Calculated properties

Crystal; Symmetry; Theory; ΔHf [eV per atom]
trigonal Rb2ZnPtCl6; P-3m1; SevenNet-l3i5 (machine-learned potential); -1.3